According to GGA-PBEsol, Ba3SrNi2Bi2O12 (P-4m2) has an atomic volume of 13.3 Å^3/atom.